Calculated properties

With DFT (PBEsol), we obtain for the (11-20) surface of Fe2Si (P-3m1) (5.8 Å film) a surface energy of 2.50 J/m².